Simulation summary

At the GGA-PBEsol level, CaSnS2 [R-3m, No. 166] shows a volume of 23.5 Å^3/atom.
At the LDA level, Ca2CuSbO4 [P4/mmm, No. 123] (at 15 gigapascals) shows a DOS within ~0.2 eV of EF of 0.172 states/eV per atom.
According to GFN1-xTB (tight binding), Ga5P2As2Sb [Cm, No. 8] ((001)-plane biaxial strain: -4.5%) has an energy relative to the unstrained structure of 34.59 meV per atom and a mean biaxial stress (tension positive) of -5.310 GPa.
At the RPBE level, AlLuO3 [P-3m1, No. 164] shows an electron effective mass of 0.38 m_0.
At the GGA-PBEsol level, ZrMoO5 [Pm, No. 6] (remark: doubtful) shows an average high-frequency dielectric constant of 6.323 and a polarization-averaged long-wavelength refractive index of 2.515.
According to PBEsol+SOC, a 2D sheet of gallium telluride has an ionization potential (IP) of 5.16 eV.
At the PET-OMAD-S (machine-learned potential) level, AgY3S3TeSe [P-6, No. 174] shows a volume of 36.1 Å^3/atom.
At the GGA-PBEsol level, In2HfGeO7 [Cm, No. 8] shows a computed energy gap of 2.49 eV.
According to PET-MAD-S 1.6 (machine-learned potential), HfWS4 [Pc, No. 7] has a G_VRH of 43.20 GPa, a Hill-averaged Young's modulus of 114.9 GPa, a Poisson's ratio νH in the Hill approximation of 0.330, a longitudinal sound velocity vl (polycrystalline) of 4.866 km/s, a transverse wave speed cT in a polycrystalline solid of 2.451 km/s and a θD from elastic constants of 307.3 K.
At the PET-MAD-S 1.6+D3(BJ) (machine-learned potential) level, ordered Ga0.5Al0.5N [R-3m, No. 166] shows a ΔEf of -0.91 eV/atom.
At the SCAN level, Pb2Ru2O5 [P4/mmm] (remark: doubtful: it includes the strain energy of another functional's geometry) shows a ΔEf of -0.92 eV/atom.
At the PET-OMat-S (machine-learned potential) level, h-TiAl2 (+1.5% axial strain in the [001] direction) (remark: without LO-TO splitting) shows an ω_max(Γ) of 341 1/cm.